* Ca₇Au₃ [P6₃mc]: r²SCAN ħω_p 2.60 eV, square root of the mean-square Fermi velocity 3.57 ×10⁵ m/s, electrical resistivity times electron MFP 27.6 ×10⁻¹⁶ Ω m², ħω_p,min 2.51 eV, highest plasma frequency ωp in any direction 2.77 eV, resistivity–mean free path product along the best axis 24.4 ×10⁻¹⁶ Ω m²
* Ti₅Sb₃S [P6₃/mcm], Mössbauer hyperfine parameters of 121Sb: r²SCAN chemical isomer shift of antimony with respect to InSb 1.67 mm/s, Sb quadrupole coupling constant -7.83 mm/s, electric field gradient (EFG) Vzz at antimony nuclei 17.9 ×10²¹ V/m², EFG asymmetry (Sb) 0.35
* CuPdO₃ [P1̄]: r²SCAN+U mean atomic volume 10.5 Å³ per atom
* NaY(NH2)4 [Cc]: r²SCAN average QTAIM atomic volume of Na 9.1 Å^3, average QTAIM atomic volume of Y 13.3 Å^3, average QTAIM atomic volume of N 18.9 Å^3, average QTAIM atomic volume of H 4.5 Å^3
* CsPuNbO₆ [Imma]: r²SCAN+U minimum Nb–O interatomic distance 1.95 Å, minimum Pu–O interatomic distance 2.04 Å, minimum Cs–O interatomic distance 3.28 Å
* TlIrCl₆ [R3̄m]: r²SCAN+rVV10 calculated minimum direct band gap 1.08 eV, calculated Eg (with SOC) 0.84 eV
* LaZn2AlGe [P4/nmm]: r²SCAN bulk modulus K 82 GPa
* Sr₂CoRu₃Si₄ [P4̄m2]: r²SCAN abs(CQ) for Co 34.3 MHz, Co NQR frequency ν_NQR (highest line) 7.36 MHz
* CaRh5As2 [Immm]: r²SCAN reflectivity at 450 nm 53 %, reflectivity at 550 nm 57 %, reflectivity at 633 nm 59 %, reflectivity at 650 nm 60 %
* BiZnVO5 [P21/c]: r²SCAN ΔE(VB1–VB2) 0.00 eV
* Cs2CaInSb2 [Ibam]: r²SCAN+rVV10 ⟨q_Bader⟩(Cs) 0.68 e, ⟨q_Bader⟩(Ca) 1.35 e, ⟨q_Bader⟩(In) 0.21 e, ⟨q_Bader⟩(Sb) -1.46 e
* Y2PtGe2 [P4/mbm]: r²SCAN electric field gradient (EFG) Vzz at yttrium nuclei -2.37 ×10²¹ V/m², EFG asymmetry (Y) 0.01, electric field gradient (EFG) Vzz at germanium nuclei -12.6 ×10²¹ V/m², EFG asymmetry (Ge) 0.35, abs(CQ) for Ge 59.7 MHz, Ge NQR frequency ν_NQR (highest line) 9.85 MHz